Computed values

formula & space group & functional & lightness (L*) & CIELAB a* & b* (CIELAB color) & C* (CIELAB color) \\
\hline
RhRuSr2Ge2 & P-4m2 & DFT (r2SCAN) & 70 & 3 & 5 & 6 \\